Crystal  Space group  Functional  Energy of formation [eV per atom]
PbMnInCl5  C2/c, #15  r2SCAN+U+rVV10  -1.3
Hf3NiAu2Al3  P-62m, #189  DFT (r2SCAN)  -0.7
CsCr3O8  Pnma, #62  r2SCAN+U  -2.0
AgMn(PO4)2  P-1, #2  r2SCAN+U  -1.9
Zr2Se  P6_3/mmc, #194  DFT (r2SCAN)  -1.0
Cs3TmY2S6  C2/m  r2SCAN+rVV10  -2.2
Rb4AuI2Br  P2/m  r2SCAN+rVV10  -1.4
Cu3HfSe4  P-43m, #215  DFT (r2SCAN)  -0.6
BaGaSn  P3m1  DFT (r2SCAN)  -0.7
K4RuO5  C2, #5  DFT (r2SCAN)  -1.5
K5Li2PrF10  Pnma, #62  DFT (r2SCAN)  -3.3
Er2ZrS5  Pnma, #62  DFT (r2SCAN)  -2.2
Sc4Ga2Al5  P2/m  DFT (r2SCAN)  -0.5
FeAgSn4  I4/mcm, #140  DFT (r2SCAN)  0.2
PtTi3S8  R-3m, #166  r2SCAN+rVV10  -1.2
Zr3Ir7Si4  C2/m  DFT (r2SCAN)  -1.0
CsAgF5  Immm, #71  DFT (r2SCAN)  -1.7
Ca2Mn2Ni15  R-3m, #166  DFT (r2SCAN)  -0.1
ZnInON  Pmc2_1, #26  DFT (r2SCAN)  -0.8
C15H15NO4  P-1, #2  r2SCAN+rVV10  -0.2
LaPd3Au2  P6/mmm, #191  DFT (r2SCAN)  -0.7
Sc3Ni2Cu  P-3m1  DFT (r2SCAN)  -0.4
LaFe2GeP  I4mm, #107  DFT (r2SCAN)  -0.7
Ti2RhZn  P4/mmm  DFT (r2SCAN)  -0.5